According to Eliashberg theory (on r2SCAN's linear response, with PBEsol's spin-orbit correction), NaCl-type protactinium monocarbide has a clean-limit coherence length (r2SCAN, with any SOC correction) of 78 nm, a r2SCAN λ⟨ω²⟩ with spin-orbit correction where applied of 688 meV² and an Allen–Dynes logarithmic average frequency of 27.8 meV. At the Eliashberg theory (on r2SCAN's linear response, with PBEsol's spin-orbit correction) level, hafnium lead carbide MAX phase (spin-orbit: if heavy) shows a clean-limit coherence length (r2SCAN, with any SOC correction) of 1848 nm and a r2SCAN λ⟨ω²⟩ with spin-orbit correction where applied of 317 meV². According to Eliashberg theory (on r2SCAN's linear response, with PBEsol's spin-orbit correction), WTi4C5 (space group I4/m) (spin-orbit: if heavy) has a clean-limit coherence length (r2SCAN, with any SOC correction) of 175 nm, a relative width of the superconducting gap distribution on the Fermi surface in r2SCAN, with any spin-orbit coupling correction of 44 % and a r2SCAN λ⟨ω²⟩ with spin-orbit correction where applied of 1219 meV². According to Eliashberg theory (on r2SCAN's linear response, with PBEsol's spin-orbit correction), Pt3Tl (space group Pm-3m) (spin-orbit: if heavy) has a clean-limit coherence length (r2SCAN, with any SOC correction) of 309 nm and a r2SCAN λ⟨ω²⟩ with spin-orbit correction where applied of 55 meV². At the Eliashberg theory (on r2SCAN's linear response, with PBEsol's spin-orbit correction) level, Ta3Te4 (space group P63/m) shows a clean-limit coherence length (r2SCAN, with any SOC correction) of 75 nm, a r2SCAN λ⟨ω²⟩ with spin-orbit correction where applied of 88 meV² and a logarithmic average phonon frequency ω_log in r2SCAN, including any spin-orbit correction of 7.6 meV. At the Eliashberg theory (on r2SCAN's linear response, with PBEsol's spin-orbit correction) level, Th4CN3 (space group I4/mmm) shows a clean-limit coherence length (r2SCAN, with any SOC correction) of 52 nm, a r2SCAN λ⟨ω²⟩ with spin-orbit correction where applied of 727 meV² and a logarithmic average phonon frequency ω_log in r2SCAN, including any spin-orbit correction of 24.3 meV. According to Eliashberg theory (on r2SCAN's linear response, with PBEsol's spin-orbit correction), InAuCa2 (space group Fm-3m) (spin-orbit: if heavy) has a clean-limit coherence length (r2SCAN, with any SOC correction) of 721 nm and an electron–phonon coupling constant times mean square phonon energy of 50.2 meV². At the Eliashberg theory (on r2SCAN's linear response, with PBEsol's spin-orbit correction) level, AuSb (space group Fm-3m) shows a clean-limit coherence length (r2SCAN, with any SOC correction) of 208 nm, a r2SCAN λ⟨ω²⟩ with spin-orbit correction where applied of 78 meV² and a logarithmic average phonon frequency ω_log in r2SCAN, including any spin-orbit correction of 7.9 meV.